Calculated properties

Compound  Symmetry  Case  measured  Method  Remark  v_L (polycrystal) [km/s]  Transverse acoustic velocity v_T in polycrystalline form [km/s]  Debye temperature from elastic constants [K]
LaAg7O12  Im-3  -  -  MACE-MPA-0 (machine-learned potential)  -  4.916  2.186  315.1
cubic BSe (boron monoselenide)  Fm3̄m  -  -  rev-vdW-DF2  -  6.278  3.784  528.8
KVCl6  F-43m  -  -  SevenNet-0 (machine-learned potential)  -  2.402  1.070  114.7
cubic Ta₂MoOs  Fm3̄m  -  -  MACE-MPA-0 (machine-learned potential)  -  5.742  2.979  390.7
Fe7Mn  Pmmm  -  -  r2SCAN  -  5.649  2.952  427.7
cubic PuCo₂  Fd3̄m  -  -  PET-OMat-S (machine-learned potential)  doubtful: the cell is unstable against strain in DFT  2.996  1.573  219.4
NbVO4  Pmn21  -  -  PBEsol  -  5.617  3.067  447.4
cubic TiFe₄In  F4̄3m  -  -  LDA  doubtful  6.154  3.273  471.9
NaCl-type neptunium nitride  -  -  -  r2SCAN  doubtful  4.200  1.902  257.7
CaVMnP2  I-4m2  -  -  r2SCAN  doubtful  4.991  2.728  347.7
cubic ordered Mg₀.₂₅Zn₀.₇₅Se  P4̄3m  -  -  PET-MAD-S 1.6+D3(BJ) (machine-learned potential)  -  4.433  2.337  272.8
orthorhombic MnFe₄Pt₃Ni₄  Pmmm  -  -  r2SCAN  -  5.111  2.714  386.9
hexagonal MnPtGe  P6₃/mmc  -  -  r2SCAN  -  3.865  1.692  227.8
monoclinic ordered GaP₀.₄As₀.₄Sb₀.₂  C2  -  -  PBEsol  -  5.080  2.959  345.8
NiLiAs  F-43m  -  -  PET-OMat-S (machine-learned potential)  -  4.768  2.389  328.8
cubic CaLaAuCu  F4̄3m  -  -  PET-OMAD-S (machine-learned potential)  -  3.364  1.682  196.0
AuSnBi  P-43m  -  -  PET-OMat-S (machine-learned potential)  -  2.708  0.863  96.61
cubic HfFeCoIn  F4̄3m  -  -  PET-OMat-S (machine-learned potential)  -  4.928  2.826  378.0
AuRh7  Fm-3m  -  -  GFN1-xTB (tight binding)  -  4.406  2.013  275.8
MoMg6  Fm-3m  -  -  EAM (force field)  -  5.921  3.165  365.4
cubic niobium carbide  -  -  Debye temperature 761 K (calorimetric, per gram-atom of alloy, low-temperature heat capacity)  MACE-MPA-0 (machine-learned potential)  -  8.639  4.806  707.9
Fe4Pt3Pd  Pmmm  -  -  HSE06  -  4.656  2.400  330.1
KFeO3  Pm-3m  on the lattice of KOsO3  -  PET-OMat-S (machine-learned potential)  -  6.618  3.925  563.3
monoclinic Co₂Pt₂Ni₃  C2/m  -  -  PBEsol  -  5.338  2.818  411.2